First-principles data

crystal; symmetry; system; method; result
HfTa2VC3; R3m; -; PET-OMat-S (machine-learned potential); mean atomic volume 12.2 Å^3/atom
Fr2NiH4; I4/mmm, No. 139; -; DFT-PBEsol; CBM effective mass 0.50 mₑ
GdPdBi; P4/nmm, No. 129; -; PET-OMat-S (machine-learned potential); relative energy E_rel (reference: F-43m ordering) 413.5 meV per atom
SrCaAl2O5; Cm; -; sX-LDA; "lowest photon energy hν with α ≥ 10 μm⁻¹ 6.222 eV; spectral reflectance at 589 nm 8.766 %; refractive index at 589 nm 1.841; extinction coefficient k at 589 nm 0.000; refractive index at 193 nm 2.194; extinction coefficient k at 193 nm 0.197"
ordered Sr0.5Ca0.5S0.5Se0.5; R3m, No. 160; -; DFT (LDA); "second-order elastic constant C33 96.20 GPa; second-order elastic constant C44 47.83 GPa; ν_H 0.235; longitudinal sound speed in the polycrystalline material 5.251 km s⁻¹; transverse acoustic velocity v_T in polycrystalline form 3.092 km s⁻¹; Θ_D (elastic) 347.6 K"
Ca3PdGa3Ge2; P-62m, No. 189; -; PET-OMAD-S (machine-learned potential); mean atomic volume 19.8 Å^3/atom
Ga2Al4P3Sb3; P-4m2, No. 115; -; rMGGAC; hole effective mass m_h* harmonically averaged over directions 0.273 mₑ
Nb3B2; P4/mbm; +2% uniaxial strain along [110]; DFT-r2SCAN; mean atomic volume 12.8 Å^3/atom